First-principles data

With r2SCAN-L, we obtain for Sc4Ru3Ga (R-3m) an average DOS within approximately ±0.4 eV of the Fermi level of 0.488 states/eV per atom.

With DFT-PBEsol, we obtain for Sc6As4TeS (C2/m) an average DOS within approximately ±0.4 eV of the Fermi level of 0.339 states/eV per atom, a GH of 58.87 GPa, a Young's modulus (Voigt–Reuss–Hill average) of 145.0 GPa, a highest Gamma-point phonon wavenumber of the calculated cell of 316.4 1/cm, an energy of mixing ΔE_mix (reference states: Sc3As2S and Sc3As2Te, both in space group Immm) of 4.597 meV per atom and a Voigt-Reuss-Hill Poisson ratio ν_VRH of 0.231.

With TM, we obtain for a sheet of TiSn2S6 a conduction band minimum below the vacuum level of 6.15 eV.

Calculations on a substitutional Sn impurity at the P site in Sc6P2As3Sb (C2/m) (site fraction 1/6) with MS-B86bl yield an average DOS within approximately ±0.4 eV of the Fermi level of 0.214 states/eV per atom.

With rVV10, we obtain for a neutral vacancy on the S sublattice (site 2 of 3) in Hf2S3Se (P21/m) (24-atom supercell, elemental reference states) (remark: doubtful) an E_f of 4.27 eV.

With PET-OMat-S (machine-learned potential), we obtain for neutral La on the Al site (4-fold site) in LaGaAl3 (I4mm) (45-atom supercell, elemental reference states) an E_f of 1.71 eV.

Calculations on a substitutional Ti impurity at the In site in InGaAl2P4 (Amm2) (site fraction 1/4) with DD-r2SCANH (remark: doubtful) yield a calculated largest Eg near the Fermi energy of 1.367 eV.

With DFT-HSE06, we obtain for a neutral vacancy on the Sc sublattice in MgSc2Au4Al (R-3m) (periodic cell with 32 atoms) an average DOS within approximately ±0.4 eV of the Fermi level of 0.372 states/eV per atom.